Calculated properties

Crystal  Symmetry  System  Method  Remark  Result
CHNC(CH3)NC* → CH3C(N)NC* + CH* on Al/Ru-terminated RuAl(110)  -  -  harmonic transition-state theory on rev-vdW-DF2  this method missed its lab check on barriers  log10 of the forward rate constant in s⁻¹ (200 °C) 1.7; log10 of the forward rate constant in s⁻¹ (300 °C) 3.8; log10 of the forward rate constant in s⁻¹ (400 °C) 5.2; log10 of the backward rate constant in s⁻¹ (300 °C, per site at unit coverages) 0.3
AlN(0001) with 75% OH and 25% H2O on the top-layer Al sites  -  C atom (in C2H3O2; bonded to 3 H and C) of reacted acetic acid (split into C2H3O2 (on Al) and H (on O)), coverage 1.00 per nm²  HSE06 ΔSCF on r²SCAN+rVV10 geometries  not checked against measurements; the slab has an unscreened polarization field; the surface is metastable, as it has a lower form; other products may be lower  core-level C 1s binding-energy shift (relative to C bonded to 3 H and C in gaseous AcOH) -1.49 eV
RuSi  Pm-3m, #221  vacancy-assisted Cd migration, on Si's site, paired with a vacancy of Si  RPBE on r²SCAN geometries  not checked against measurements; activation energies built on it missed their lab check  migration barrier (in all three dimensions) 1.94 eV; top of the highest hop in which the guest moves (above the lowest guest-vacancy pair) 1.94 eV
solid Cr(C10H15N)(CO)3 (C10H15N has SMILES CC(c1ccccc1)N(C)C)  -  molecular crystal, space group P212121, 4 formula units per primitive cell  r²SCAN-D4//rev-vdW-DF2  the same calculation in rev-vdW-DF2 missed its lab check on differences between like compounds; melting and decomposition are ignored; this method overstates metal-organics' vapor pressures, on average over tenfold  log10 of the vapor pressure in Pa (25 °C) -1.4; log10 of the vapor pressure in Pa (75 °C) 1.2; log10 of the vapor pressure in Pa (125 °C) 3.1; log10 of the vapor pressure in Pa (175 °C) 4.6; sublimation temperature at a vapor pressure of 1 Torr 371 K
H transfer to the surface (SiH3N(CH3)2* → SiH2N(CH3)2* + H*) on the Si-terminated TaSi2(10-12) slab with a preadsorbed I layer of 6.5 atoms nm⁻²  -  1.53 nm² cell  harmonic transition-state theory on rev-vdW-DF2  this method missed its lab check on clean surfaces' barriers; the surface itself rearranges; an adsorbed state may be short-lived; it may split as it lands; the search may have missed a lower arrangement of the layer; may be too fast, as any rise to the separated fragments isn't counted  log10 of the forward rate constant in s⁻¹ (200 °C) -8.7; log10 of the forward rate constant in s⁻¹ (300 °C) -5.6; log10 of the forward rate constant in s⁻¹ (400 °C) -3.4
amorphous gallium zinc oxide with an atomic Ga:Zn ratio of 1:2  -  O atom (bonded to 2 Ga and 1 Zn; 2.85 Å from the defect) at interstitial H (charge -1; as H on metal; nearest metals Zn at 1.7 Å, Ga at 1.8 Å, Ga at 2.7 Å, Zn at 2.8 Å and Zn at 3.0 Å)  HSE06 on r²SCAN geometries  such values missed their lab check; a learned potential made the glass; usually not the lowest form at this charge; includes a lasting rearrangement of the glass  quadrupole coupling C_Q of ¹⁷O 6.12 MHz
heterobilayer of monolayer H-MoTe2 over a polar monolayer of CuGaP2Se6  -  √3×√3 on 1×1 cells, rotated by 30°, the polar layer strained to fit, the polar layer's dipole away from H-MoTe2, which lies on its side without the Cu  HSE06 on r²SCAN+rVV10 geometries  not checked against measurements; the polarity is only the starting one, as the polar layer doesn't keep both  valence band maximum relative to the vacuum above (at Γ in the supercell's folded zone) -5.227 eV; share of the valence band maximum on layer 1 from the bottom 0.00 %; share of the valence band maximum on layer 2 from the bottom 100 %; conduction band minimum relative to the vacuum above (at K in the supercell's folded zone) -3.945 eV; share of the conduction band minimum on layer 1 from the bottom 97 %; share of the conduction band minimum on layer 2 from the bottom 3 %
Mn substituting for Ni at the coincidence interface of NiAl(110) with Ta-terminated WC-type TaN(0001)  -  one solute atom per 1.51 nm², matched at 13:20 surface cells, rotated by 16.1°, TaN strained by 1.5% and -0.6%  r2SCAN  not checked against measurements; an idealized interface, with no sites tried inside the TaN  segregation energy from a substitutional site in bulk NiAl (negative if bound) (most stable site) -0.57 eV
an extra Ga atom in amorphous Ga2O3  -  mean over cells' lowest sites  DD-PBE0 on r²SCAN geometries  not checked against measurements; a learned potential made the glass; charge or spin leaves the guest in some cells; an electronic state is unsure; a charge between them is left out, as it didn't stay on the guest  transition level above valence band (+3/+1) 3.80 eV
uncovered W(110) substrate  -  one impact of a neutral 25 eV Xe atom, incident along the normal, aimed at a point 0.1 Å from the highest W atom, on a line that passes 0.10 Å from W at the top and 1.48 Å from W 2.1 Å below the top, slab at 0 K, depths below the host's highest atom, negative above it  r²SCAN molecular dynamics  one trajectory, not a mean  kinetic energy of the projectile (at 1.3 fs) 25.05 eV; kinetic energy of the projectile (at 11.6 fs) 25.07 eV; kinetic energy of the projectile (at 22.3 fs) 25.05 eV; kinetic energy of the projectile (at 33 fs) 24.64 eV; kinetic energy of the projectile (at 44.1 fs) 19.53 eV; kinetic energy of the projectile (at 54.9 fs) 2.66 eV
Ni_1 on Al(100)  -  -  r²SCAN+rVV10  this method missed its lab check on barriers; the adatom is metastable, as it's lower once it enters or rearranges the surface  hopping diffusion barrier in the easiest direction 0.385 eV
ferroelectric LiTaO3  -  Fe replacing Li (Fe_Li)  r²SCAN with HSE06 band edges  less sure for a partly filled d or f shell; the host's gap is unsure; this method missed its lab check  transition level above valence band (0/-1) 5.04 eV; transition level below conduction band (0/-1) 0.39 eV
GB diffusion of Ni in the Σ5 (310)[001] symmetric tilt GB of fcc Rh  -  -  r2SCAN  this method missed its lab check  energy of the substitutional Ni above the most stable state of Ni there 0.00 eV; energy of the Ni interstitial or interstitialcy above the most stable state of Ni there 0.37 eV
Ni3Si  Pm-3m  Cu migration by the interstitial mechanism  r2SCAN  not checked against measurements  migration barrier (within the (100) plane) 0.41 eV; migration barrier (in all three dimensions) 1.28 eV; solution energy at the highest saddle (against bulk Cu) 4.48 eV; energy of the true interstitial above the lowest form, where it takes a host atom's site 0.28 eV; migration barrier as a true interstitial, never resting on a host atom's site 1.06 eV
amorphous gallium zinc oxide with an atomic Ga:Zn ratio of 2:1  -  Ga atom (bonded to 4 O; 2.79 Å from the defect) at interstitial H (charge +1; as a hydroxyl; nearest metals Zn at 2.4 Å, Ga at 2.4 Å, Ga at 2.6 Å, Zn at 2.6 Å and Ga at 2.8 Å)  LAK on r²SCAN geometries  such values missed their lab check; a learned potential made the glass; includes a lasting rearrangement of the glass  quadrupole coupling C_Q of ⁷¹Ga 17.5 MHz
hydroxylated wurtzite ZnO(0001) (5.6 bridging OH/nm²)  -  surface O atom (bonded to H and 2 Zn; accepting an H bond from O; 0.2 Å above the adsorbate-free surface's top heavy atom) beside the adsorbed product of the step O-InEt2* + H2O → O-InEt(OH)* + C2H6 (earlier: InEt3 binds at O-H and loses Et as C2H6), coverage 0.92 per nm²  PBEsol ΔSCF on r²SCAN+rVV10 geometries  its lab check passed, but had no case like this; the slab has an unscreened polarization field; the slab's own field lowers the top's lines by roughly 0.2 eV against the substrate's; the product may have lower forms  core-level O 1s binding energy (from the vacuum level of the adsorbate-free surface, calibrated to one measured line) 534.58 eV; core-level O 1s binding-energy shift (relative to the substrate's own line) 1.06 eV
HfZrO4  Pc, #7  Y replacing Zr (Y_Zr), polar orthorhombic phase, Hf and Zr in alternate (001) planes, charge +1, spin 1, about C1 symmetry, nucleus: O with 1 Zr at 2.13 Å, 1 Hf at 2.19 Å and 1 Y at 2.38 Å, with the most spin  HSE06  a lower, rearranged state exists  isotropic ¹⁷O hyperfine coupling a -22.6 MHz; axial ¹⁷O hyperfine coupling b (A∥ = a + 2b) -60.0 MHz; quadrupole coupling eQVzz/h of ¹⁷O -13.8 MHz; field-gradient asymmetry η 0.18; net spin on the atom (in its Voronoi cell) 0.798 electrons; net s spin on the atom (in its PAW sphere) 0.012 electrons
cubic BAs  -  Ni replacing B (Ni_B), charge +1  PBEsol  rough, as its electronic state depends on the k-points  distance from Ni to As (the 4 nearest As) 2.21 Å
rock-salt MgO  -  Ga replacing Mg paired with the O vacancy (Ga_Mg–V_O), charge +1, atom: Mg with 5 O at 2.02 to 2.08 Å, 2.2 Å from the defect  HSE06 ΔSCF on r²SCAN geometries  such values missed their lab check, which had only other elements; the frozen core may make Mg's shifts 10 to 20% too large  core-level Mg 2p binding-energy shift (relative to the perfect crystal) 0.43 eV
AlH2(Me-amd) adsorbed on the Co(0001) surface  -  Me-amd: N,N'-dimethylacetamidinate  rev-vdW-DF2  -  zero-point energy change on adsorption 0.02 eV; net Bader charge on the adsorbate 0.25 e; work function change on adsorption (one adsorbate per 0.85 nm²) -1.44 eV; highest harmonic wavenumber of the adsorbate 3076 cm-1
amorphous Si3N4 with 4.3 NH2 and 4.3 NH per nm²  -  etch step (*N)3SiF + HF(g) + HF(g) → (*N)2SiF2 + *NH + HF(g) (HF breaking the Si-N back bond, with a second HF as the proton's relay), at the Si that starts bonded to F at 1.60, N at 1.73, N at 1.76 and N at 1.78 Å, whose 1.78 Å bond breaks, 1.16 nm² cell  r²SCAN+rVV10  a proton is already shared or passed in the adsorbed state; one patch of a glass that a learned potential made; one site of one small amorphous model; the surface is metastable, as it has a lower form  zero-point correction to the activation barrier (from the adsorbed state) -0.07 eV; zero-point correction to the co-adsorption energy of both molecules before reaction 0.21 eV
NbAl3  I4/mmm, #139  vanadium replacing Al, the lowest of the inequivalent sites  PBEsol on r²SCAN geometries  not checked against measurements  solution energy (against bulk V and bulk Al) 1.41 eV
AlSb  F-43m, #216  aluminum recoil atom, bonded to 4 Sb, 144-atom cell at 0 K, kicked about 3° off [100], 53° from pointing at a bonded neighbour, on a line that passes 2.0 Å from the Sb atom 4.7 Å ahead, one trajectory after a recoil of 14.3 eV  RPBE on r²SCAN geometries  not checked against measurements  potential energy over the perfect crystal's (at the trajectory's highest frame) 10.58 eV
H at an interstitial site in amorphous In-Ga oxide (In:Ga = 1:2 at. ratio)  -  180-atom sample no. 7, Fermi level at the conduction band minimum, against ½H2  r2SCAN  a learned potential made the glass; not checked against measurements  formation energy at the most stable site (charge +1) -1.13 eV